Computed values

| formula | case | method | remark | result |
|---|---|---|---|---|
| freestanding Hf0.5Zr0.5O2 membrane with (111) faces and 5 cation layers, derived from the polar oIII polymorph (Pca2_1) | polarization along the c axis, alternating Hf/Zr layers, coverage of 5 H2O per 45 Å² on each surface | r²SCAN+rVV10 | the same calculation in HSE06 missed its lab check; some molecules are loosely bound and turn easily; sensitive to the arrangement of H; the k-mesh can miss a band edge | ionisation potential from the bulk valence band maximum at the positively polarised face 4.60 eV; ionization energy (IE) from the bulk VBM at the face with negative polarization charge 7.21 eV |
| unsupported 4-cation-layer HfO2 (110) slab cleaved from the centrosymmetric orthorhombic Pbcn phase | orientation given for a 4.9 × 5.7 × 5.2 Å bulk cell, each surface carrying 3 adsorbed H2O per 39 Å² | one-shot HSE06 on r²SCAN+rVV10 orbitals and geometries | this method missed its lab check; some molecules are loosely bound and turn easily; sensitive to the arrangement of H; the k-mesh can miss a band edge | average bulk-referenced IP of the two surfaces 8.20 eV |
| freestanding ZrO2 membrane with (001) faces and 3 cation layers, derived from the monoclinic P21/c polymorph | before adsorption | one-shot HSE06 on r²SCAN+rVV10 orbitals and geometries | not checked against measurements; it may have no barrier to the lower form; only metastable; the k-mesh can miss a band edge | ionisation potential referenced to the higher of the two faces' vacuum levels 8.07 eV; IE (lower-E_vac face) 7.84 eV; electron affinity of the surface with the higher vacuum level 2.95 eV; χ (surface with lower E_vac) 2.72 eV; calculated electronic band gap (counting any surface states) 5.12 eV |